Y,Mo co-doped antipolar orthorhombic Pbca ZrO2 with 6.25% Y and 3.12% Mo on the cation sites, fully relaxed Zr29Y2MoO64 supercell, one special quasi-random structure | r²SCAN+rVV10 | mean Bader charge of Y 2.25 e | mean Bader charge of Zr 2.69 e | mean Bader charge of Mo 2.85 e | mean Bader charge of O -1.33 e
tetragonal (P42/nmc) Hf0.5Zr0.5O2 with Y on 6.25% of the cation sites and Cl on 3.12% of the anion sites, stress-free, one quasi-random Hf15Zr15Y2O62Cl2 cell | r²SCAN+rVV10 (remark: the tetragonal cell is distorted, and is tetragonal only on average) | mean Bader charge of Y 2.25 e | mean Bader charge of Hf 2.72 e | mean Bader charge of Zr 2.68 e | mean Bader charge of O -1.36 e | mean Bader charge of Cl -0.70 e
polar orthorhombic (Pca21) ZrO2 with Y on 6.25% of the cation sites and W on 3.12% of the cation sites, fully relaxed Zr29Y2WO64 supercell, one special quasi-random structure | r²SCAN+rVV10 | mean Bader charge of Y 2.25 e | mean Bader charge of Zr 2.69 e | mean Bader charge of W 3.13 e | mean Bader charge of O -1.34 e